First-principles data

At the HSE06 ΔSCF on r2SCAN+rVV10 geometries level, an S atom (bonded to H and C, and to Ti of the surface) of intact adsorbed HexSH on hydroxylated anatase TiO$_{2}$(001) at a terminal OH coverage of 4.7 nm⁻² (θ = 0.78 nm⁻²) (remark: its lab check passed, but had no case like this; the real surface's full reconstruction is left out) shows an E$_{B}$(S 2p3/2) (adsorbate-free surface E$_{vac}$ = 0, calibrated to one experimental line) of 169.04 eV.
At the HSE06 on r2SCAN geometries level, a Ga atom (with a share of the trapped electrons; neighbours O at 1.83, 1.86 and 1.87 Å; nearest metal In at 2.75 Å; 1.43 Å from the defect) at an O vacancy with one H 4.0 Å away (charge -1; as H on metal; the missing O was bonded to 1 In, 1 Ga and 1 Zn; the metals nearest to the vacant site are Ga at 1.4 Å, In at 1.7 Å, Zn at 2.2 Å, Zn at 3.3 Å and In at 3.5 Å) in a-InGaZnO$_{4}$ (remark: such values missed their lab check; a learned potential made the glass; metals trap two of the electrons, and in HSE06 such forms are almost never as stable as charge +1) shows a C_Q (e²qQ/h) of ⁷¹Ga of -12.5 MHz and an electric field gradient asymmetry parameter of 0.43.
According to DD-PBE0 on HSE06 geometries, Hf on Al's site next to interstitial H in θ-Al2O3 (C2/m) (charge -1, spin 1/2, on the Al site with 6 O at a mean 1.93 Å, about Cs symmetry, nucleus: O with 3 Al at 1.79 Å, 3.27 Å from the atom with the most spin) has an isotropic ¹⁷O HFCC of -10.7 MHz, a uniaxial hyperfine constant b of the oxygen-17 nucleus (A∥ = a + 2b) of -1.69 MHz, an oxygen-17 quadrupole coupling constant (QCC) of 2.96 MHz and a Voronoi spin population of the atom of 0.010 electrons.
According to HSE06 hybrid DFT, the $\mathrm{Ca_{Al}}$ defect in 2H-AlN (charge +1, spin 1, about Cs symmetry, nucleus: Al with 4 N at 1.86 to 1.91 Å, 1.91 Å from the atom with the most spin, mean of 2 alike) has a ²⁷Al nuclear quadrupole coupling constant (NQCC) of 6.59 MHz, an asymmetry parameter η of 0.50, a Voronoi spin population of the atom of -0.004 electrons, an atomic s spin population ρ$_{s}$ (PAW sphere) of -0.003 electrons, a site-projected net spin of p character (PAW sphere) of -0.006 electrons and a d-projected spin magnetization within the atom's PAW sphere of 0.003 electrons.
At the HSE06 hybrid DFT level, oxygen vacancy (V_O) in amorphous indium gallium magnesium oxide with In:Ga:Mg = 1:1:1 (mean over 4 sites with 1 In + 2 Ga + 1 Mg around the O site, Fermi level at the conduction band minimum, against ½O2) (remark: a learned potential made the glass; not checked against measurements; at some sites another trap is over 1 eV lower) shows a defect formation energy E^f[X^q] for q = 0 of 3.92 eV.
At the HSE06 ΔSCF on r2SCAN geometries level, a Zn atom (neighbours O at 1.88, 1.91 and 2.03 Å; nearest metal Ga at 3.14 Å; 2.59 Å from the defect) at an O vacancy (charge +2; the missing O was bonded to 2 Ga and 1 Zn; nearest metals Ga at 2.1 Å, Ga at 2.5 Å, Zn at 2.6 Å, Ga at 2.9 Å and Ga at 3.3 Å) in a-GaZnO (Ga:Zn = 5:1) (remark: not checked against measurements; a learned potential made the glass; includes a lasting rearrangement of the glass; without the cell's charged background, about 0.2 eV higher per unit of positive charge) shows a XPS chemical shift ΔE$_{b}$ of the Zn 2p level relative to its mean in the defect-free film of 0.83 eV.
According to r2SCAN meta-GGA, an O atom (bonded to 2 Ga and 1 Zn; 2.14 Å from the defect) at interstitial H (charge -1; as a hydroxyl; nearest metals Zn at 2.4 Å, Zn at 2.5 Å, In at 2.6 Å, Ga at 2.9 Å and Ga at 3.3 Å) in amorphous InGaZnO_x (In/Ga/Zn molar ratio 2/3/1) (remark: such values missed their lab check; a learned potential made the glass; metals trap two of the electrons, and in HSE06 such forms are almost never as stable as charge +1; includes a lasting rearrangement of the glass) has a ¹⁷O quadrupole coupling C_Q (eQV_zz/h) of 4.98 MHz and an electric field gradient asymmetry parameter of 0.22.
According to PBE0-D3(BJ)//ωB97X-D3(BJ), the gas-phase protolysis Co(EtCp)2 + CH3OH → Co(CH3O)(EtCp) + EtCpH (EtCpH: 1-ethylcyclopentadiene) (remark: the same calculation in ωB97M-V missed its lab check on activation energies; the saddle lies below the separated products) has an enthalpic barrier on the quartet potential energy surface at 298 K with respect to infinitely separated reactants of 53.7 kJ mol⁻¹.
According to HSE06 hybrid DFT, an F-containing O vacancy near the Al$_{2}$O$_{3}$ interface with the 4H-SiC(0001) face (in a-Al$_{2}$O$_{3}$ 0.8 Å from interface 1, the Si-face 4H-SiC(0001)/a-Al$_{2}$O$_{3}$ interface) (remark: one site in one model; not checked against measurements) has a F binding energy at fixed charge state q = +1 (free-atom reference, positive = bound) of 6.69 eV.
According to r2SCAN meta-GGA, Ru in fcc Ir: grain-boundary diffusion, Σ9 (221)[1$\bar{1}$0] symmetric tilt (remark: this method missed its lab check) has a substitutional Ru energy relative to the most stable Ru site there of 0.00 eV and a ΔE(Ru_Ir–V_Ir) vs. the lowest-energy Ru configuration there of 1.37 eV.
At the HSE06 hybrid DFT level, interstitial O in the HfO$_{2}$/Si(001) interface region (0.5 Å into the Si from interface 2, the lower (001) face of Si against HfO2, bonded to 2 Si at charge 0) (remark: one site in one model; shallow levels aren't counted) shows a defect charge stable across the Si bandgap of 0.00 e.
At the r2SCAN+rVV10//rev-vdW-DF2 level, NH$_{2}$NH adsorbed on Rh(211) precovered with 1.7 hfac per nm² (1.78 nm² cell, hfac: hexafluoroacetylacetonate) (remark: the same calculation in rev-vdW-DF2 missed its lab check on clean surfaces; the layer rearranges into a higher form than its reference, and a lower one may exist; the layer has a lower arrangement that the search missed; the search may have missed a lower arrangement of the layer; the slab's lower magnetic state isn't used) shows a formation energy w.r.t. NH$_{3}$(g) + H$_{2}$(g) of 0.14 eV.
At the r2SCAN+rVV10 level, the etch step (*Ge)2(*GeH)Ge(OCH3) + H2O(g) → (*Ge)2Ge(OCH3)(OH) + *GeH2 (H2O breaking the Ge-Ge dimer bond) on Ge(100)-(2×1):H with one H per dimer atom (simulation box with 1.28 nm² in-plane area) shows a change in outward dipole moment per cell from the initial surface to the transition state of 0.29 e Å, a transition-state Hirshfeld charge of the reacting oxygen atom of -0.18 e, a transition-state Hirshfeld charge of the reacting hydrogen atom of 0.11 e and an out-of-plane dipole change per cell with the reaction products still adsorbed (relative to the surface before reaction, positive outwards) of 0.15 e Å.
At the PBEsol on HSE06 geometries level, the $\mathrm{Sb_{Si}}$–$\mathrm{Au_{Si}}$ center in diamond cubic Si (charge 0, spin 1, about C3v symmetry, nucleus: Si with 3 Si at 2.31 to 2.35 Å and 1 Au at 2.39 Å, 2.39 Å from the atom with the most spin, mean of 3 alike) (remark: the ground state is unsure; the isotropic part lacks core polarization) shows a ²⁹Si isotropic hf coupling (A$_{xx}$ + A$_{yy}$ + A$_{zz}$)/3 of -35.5 MHz and an axial component b of the ²⁹Si hyperfine tensor (A∥ = a + 2b) of -11.9 MHz.
According to r2SCAN+rVV10, a gain peak (mostly the antisymmetric C-H stretch of CH3 bonded to C) in the infrared difference spectrum (after less before, reacting groups only, field normal to the surface, 20 cm-1 line width) of the step EtSH → SEt* + H* (EtSH dissociates at a bond to H) on uncovered (110) face of molybdenum (computational cell 1.1 nm² in area) (remark: not checked against measurements; the product may have lower forms) has an IR band strength gained per cell, quoted for a single line with the same peak height of 7.2 km/mol.
At the G0W0@ωB97X-D3(BJ)//ωB97X-D3(BJ) level, gaseous PtF(acac) (name: (acetylacetonato)fluoroplatinum) (remark: not checked against measurements) shows a negative of the energy of occupied level 13 relative to vacuum, counted from the highest, degenerate levels grouped of 14.5 eV, a negative of the energy of occupied level 14 relative to vacuum, counted from the highest, degenerate levels grouped of 14.9 eV, a negative of the energy of occupied level 15 relative to vacuum, counted from the highest, degenerate levels grouped of 15.0 eV, a negative of the energy of occupied level 16 relative to vacuum, counted from the highest, degenerate levels grouped of 15.4 eV, a negative of the energy of occupied level 17 relative to vacuum, counted from the highest, degenerate levels grouped of 15.6 eV and a negative of the energy of occupied level 18 relative to vacuum, counted from the highest, degenerate levels grouped of 16.0 eV.
According to r2SCAN-D4/SMD//B3LYP-D4, the aqueous cleavage of the Si-O bond of Si(OSiH3)2(CH3)-OSiH3 (a cluster model of a low-k organosilicate) by H3PO4 (3 further explicit waters, etchant at 1 mol/L, associative path) (remark: this method missed its lab check) has a ΔG(INT) vs. separated reactants (adduct, 25 °C) of 75.1 kJ mol⁻¹.
According to r2SCAN molecular dynamics, one impact of a neutral 25 eV Br atom on F- and NH-containing amorphous Si$_{3}$N$_{4}$ after atomic rearrangement (impinging along the normal, aimed 0.1 Å from the highest Si, with the line 0.69 Å from an F atom 0.6 Å over the top and 0.10 Å from an Si atom 0.8 Å under the top, surface at 0 K, depths below the host's highest atom (above it negative)) (remark: one trajectory, not a mean; a learned potential made the glass) has a projectile depth in the 46.8 fs snapshot of -0.89 Å, a projectile depth in the 62.8 fs snapshot of -0.28 Å, a projectile depth in the 103.3 fs snapshot of 0.13 Å, a projectile depth in the 144.4 fs snapshot of 0.01 Å, a projectile depth in the 185.3 fs snapshot of -0.38 Å and a projectile depth in the 225.3 fs snapshot of -0.82 Å.
At the binary-encounter-Bethe (BEB) theory on G0W0 levels//ωB97X-D3(BJ) level, gaseous InHFCl (name: chlorofluorohydridoindium) (remark: not checked against measurements) shows a Maxwellian EII rate coefficient at kT_e = 2 eV of 1.2e-16 m³/s, a Maxwellian EII rate coefficient at kT_e = 3 eV of 1.2e-15 m³/s, a Maxwellian EII rate coefficient at kT_e = 5 eV of 9.4e-15 m³/s and a Maxwellian EII rate coefficient at kT_e = 10 eV of 5.4e-14 m³/s.
At the PBEsol on r2SCAN+rVV10 geometries level, a ferroelectric Pca2_1 Hf$_{0.5}$Zr$_{0.5}$O$_{2}$(001) film sandwiched between W(110) electrodes under short-circuit conditions (8 cation planes thick, ordered alloy, bcc W strained to fit the film, abrupt single-domain model, polarization counted from cubic fluorite, with Sc in place of all the outermost cations and 1/2 O removed for each outermost cation at its top interface) (remark: not checked against measurements) shows a difference in average electron barrier height of the two interfaces (polarization up minus down) of -1.03 eV and an energy of the up-polarized state relative to the down-polarized state of -0.30 J/m2.
At the HISS level, Si on Hf's site in HfZrO4 (Pc) (net spin 0 μB at charge 0 and 1 μB at charge -1, in a metastable form at charge -1) (remark: it has rearranged away from the named sites; this method missed its lab check) shows a (0/−) charge transition level above the VBM of 5.92 eV and a (0/−) charge transition level below the CBM of 0.58 eV.
According to PBE0-D3(BJ)//ωB97X-D3(BJ), the gas-phase adduct of RuO(OH)$_{2}$F$_{2}$ with H$_{2}$O preceding protonolysis to RuO(OH)$_{3}$F and HF (spin singlet) (remark: not checked against measurements) has an enthalpy change from the free reactants at 298 K of -31.7 kJ mol⁻¹.
At the LC-ωPBE-D3(BJ)/SMD//B3LYP-D4 level, the Si-C bond-breaking step in wet etching of low-k SiCOH (modeled by the Si(OH)$_{3}$-CH$_{3}$ cluster) by aqueous HF$_{2}$⁻ (6 extra explicit H2O, [etchant] = 1 M, associative pathway) (remark: this method missed its lab check) shows a ΔG‡(25 °C, largest rise from reactants or any earlier minimum) of 156.6 kJ mol⁻¹ and a log10 of the per-bond transition state theory rate in s⁻¹ at 25 °C in 1 M etchant of -14.6.
At the r2SCAN meta-GGA level, an O atom (bonded to 2 In and 2 Zn; 3.27 Å from the defect) at an O vacancy holding two H (charge 0; as two H on metals; the missing O was bonded to 1 Ga and 3 Zn; nearest metals Zn at 1.9 Å, Zn at 2.0 Å, Zn at 2.5 Å, Ga at 3.2 Å and Zn at 3.3 Å) in amorphous InGaZnO_x (In/Ga/Zn molar ratio 2/1/3) (remark: not checked against measurements; a learned potential made the glass; with the core hole its sign may differ) shows an initial-state O 1s core-level shift (CLS) from the mean O binding energy in the defect-free film of 0.37 eV and an initial-state contribution to the O 1s binding energy shift, referenced to the same atom with no defect present of 0.28 eV.
According to transition-state theory on r2SCAN+rVV10, the reaction O-H* + ReF6 → O-ReF5* + HF (first ligand exchange) on hydroxylated α-cristobalite SiO$_{2}$(101) with 4.9 single silanols per nm² (slab model with a 1.63 nm² lateral cell) (remark: this method missed its lab check on barriers) has a log k (base 10, s⁻¹) referenced to the adsorbed state, T = 300 °C of 6.4 and a log k (base 10, s⁻¹) referenced to the adsorbed state, T = 400 °C of 7.0.
At the rev-vdW-DF2 level, the band of the in-plane vibration of H bonded to three Ru (mixed with the bend of NH bonded to three Ru; 2 modes per cell) at the reacting site after the step NH2* → NH* + H* (earlier: NH2 is adsorbed alone) on uncovered (0001) face of ruthenium (computational cell 1.0 nm² in area) (remark: not checked against measurements; the product may have lower forms) shows an infrared band strength per cell for out-of-plane polarisation of 0.0 km/mol.
According to DD-r2SCAN, Ti on Si's site next to a vacancy of Si in 4H-SiC (P63mc) (on the hexagonal site of Si and the quasi-cubic site of Si, net spin 2 μB at charge 0 and 3 μB at charge -1, in a metastable form at charge 0) (remark: the same atoms are lower as another defect; may be a broken-symmetry spin state; the spin is unsure; the pair isn't bound at some charges; such values missed their lab check) has a free-to-bound emission linewidth at 0 K (electron capture in charge state 0) of 0.33 eV and a FWHM at 0 K of the luminescence from hole capture by a centre of charge -1 of 0.35 eV.
According to r2SCAN ΔSCF on r2SCAN+rVV10 geometries, a C atom (in C3H9Si; bonded to 3 H and Si; one of 3 alike) of the adsorbed product of the step SiMe3(NMe2) → SiMe3* + NMe2* on uncovered (111) face of gold (θ = 0.86 nm⁻²) (remark: its lab check passed, but had no case like this; the real surface's full reconstruction is left out; the product may have lower forms) has a C 1s binding energy (referenced to the Fermi level, calibrated to one measured line) of 283.56 eV.
At the DFT (PBEsol) level, Ga/Y co-doped zinc-blende AlN (16.7% Ga and 16.7% Y, as fractions of cation sites) (zero external stress, random alloy modelled by one Al$_{32}$Ga$_{8}$Y$_{8}$N$_{48}$ SQS) (remark: not checked against measurements) shows an a lattice parameter of 4.533 Å.
At the ωB97X-D3(BJ) level, the product complex of the gas-phase protolysis NiCp2 + PH3 → Ni(PH2)Cp + CpH (triplet state) shows a r_H–C (bond formed during the reaction) of 1.10 Å and a Mayer bond order of the new H–C bond made by the reaction of 0.91.
At the r2SCAN molecular dynamics level, a primary Al recoil in AlF$_{3}$ (α-AlF$_{3}$, coordination 6 (F), 176-atom cell at 0 K, knock-on direction ≈3° from [10$\bar{1}$0] and 40° from the nearest bonded neighbour, miss distance 1.1 Å to the F atom 1.4 Å ahead, single run with 81 eV recoil energy) shows a PE at 408.01 fs, referenced to the perfect lattice of 24.09 eV and a PE at 610.06 fs, referenced to the perfect lattice of 16.88 eV.
At the r2SCAN meta-GGA level, Sb on Mo's site in Mo3Al (Pm-3n) shows a QTAIM atomic charge q(Sb) of -0.77 e, a magnetic moment on the Sb atom of 0 μB, a defect relaxation volume of 6.9 Å^3, a nearest Sb–Mo separation of 2.58 Å and a nearest Sb–Al separation of 2.83 Å.